Computed values

Formula & Symmetry & System & Functional & Remark & Result \\
\hline
Zr2HfC2 & R-3m & - & DFT-HSE06 & - & theoretical band gap 0.00 eV \\
PtLaMgGe2 & I-4m2 & - & OFR2 & - & theoretical band gap 0.00 eV \\
SnPb3S4 & C2/m & +0.75% (001) biaxial strain & r²SCAN+SOC & - & E_strain 0.755 meV per atom; mean in-plane stress σ∥ (positive = tensile) 0.650 GPa \\
Al3PdSc3Si2 & P-62m & - & DFT-r2SCAN & - & electrical resistivity at 300 K 40.8 μΩ·cm \\
Ru3Mo & P63/mmc & - & DFT-PBEsol & - & phonon-limited in-plane resistivity ρab at 300 K 25.49 μΩ·cm; phonon-induced electrical resistivity in the c direction at 300 K 12.56 μΩ·cm; λe-ph 0.652; mean free path le of conduction electrons at 300 K 4.222 nm \\
GaBNAs & P-6m2 & +1% (0001) biaxial strain & rev-vdW-DF2 & - & mean atomic volume 16.5 Å³/atom \\
Zr2NTe & P63/mmc & - & PET-MAD-S 1.6 (machine-learned potential) & - & second-order elastic constant C44 96.02 GPa; VRH Poisson's ratio 0.238; speed of sound (longitudinal, polycrystalline) 5.696 km/s; isotropic aggregate VS 3.338 km/s; θD from the mean sound velocity 423.3 K \\
ZnHg3SeTe3 & Cm & - & DFT-r2SCAN & - & maximum zone-centre phonon frequency ω_max of the modelled cell 184.6 cm-1 \\
Ca2TaO3 & C2/m & on the lattice of Ca2VO3 & DFT-r2SCAN & doubtful: a missing or small moment may come from starting with too little spin, or none & density of states within about 0.4 eV of the Fermi energy 0.280 states/eV per atom \\
Li6SbAs & P4/mmm & superlattice with 1/1 periodicity & PET-OMAD-S (machine-learned potential) & - & polycrystalline shear modulus in the Voigt-Reuss-Hill approximation 25.04 GPa; VRH Young's modulus 60.65 GPa; VRH Poisson's ratio 0.211; speed of sound (longitudinal, polycrystalline) 4.639 km/s; isotropic aggregate VS 2.808 km/s; θD from the mean sound velocity 370.0 K \\
Sc2NO & C2/m & - & WC & - & density of states within about 0.4 eV of the Fermi energy 0.278 states/eV per atom \\
Mn2CoSi & F-43m & on the lattice of Mn2RuSi & DFT-r2SCAN & doubtful: a control may not isolate what it is meant to, or may not be quite as described & net magnetic moment μ 2.07 μ_B/atom \\
GaZn2Ti & P4/mmm & - & DFT-PBEsol & - & lowest optical-branch frequency at the BZ center (negative for an imaginary mode) 145.9 cm-1; phonon-limited in-plane resistivity ρab at 300 K 9.435 μΩ·cm; phonon-induced electrical resistivity in the c direction at 300 K 12.47 μΩ·cm; λe-ph 0.171; mean free path le of conduction electrons at 300 K 15.05 nm \\
ErCsS2 & R-3m & +2.4% (0001) biaxial strain & DFT-HSE06 & doubtful: the run may have ended in a false, metastable or unconverged electronic or spin state & maximum local spin moment 2.911 Bohr magnetons \\
In3AlCa2O8 & Pm & - & DFT-r2SCAN & - & me* 0.34 m_0 \\
Al8HfZr3 & P3m1 & - & DFT-PBEsol & - & lowest optical-branch frequency at the BZ center (negative for an imaginary mode) 110.1 cm-1 \\
MoSi3C4 & Cm & - & DFT-PBEsol & - & mean atomic volume 11.0 Å³/atom \\
SnSTe & C2/m & -1.6% biaxial strain in the (100) plane & r²SCAN+rVV10 & - & d_max from Sn to its first coordination shell 2.894 angstrom; perpendicular strain ε⊥ along the (100) normal 1.630 % \\
B27 TiSi & - & +1% (001) biaxial strain & DFT-HSE06 & - & mean atomic volume 14.8 Å³/atom \\
TaScMg & P3m1 & - & DFT-PBEsol & doubtful: two programs disagree under PBEsol & λe-ph 0.468 \\
Co3Fe2Ge & P-3m1 & -3% strain applied along the [0001] axis & DFT-PBEsol & without LO-TO splitting & maximum zone-center phonon frequency (no LO-TO splitting) 305 cm-1 \\
Ti2Hf & P6/mmm & - & vdW-DF3-opt2 & without LO-TO splitting & maximum zone-center phonon frequency (no LO-TO splitting) 183 cm-1 \\
IrBa2O4 & I4/mmm & under uniaxial strain of -1.5% in the [110] direction, other dimensions fixed & DFT-PBEsol & without LO-TO splitting & maximum zone-center phonon frequency (no LO-TO splitting) 630 cm-1 \\
PbSe2 & I4/mcm & -1.5% uniaxial strain along [100] & PET-OMAD-S (machine-learned potential) & - & E_strain 0.639 meV per atom; uniaxial stress (tension positive) -0.525 GPa \\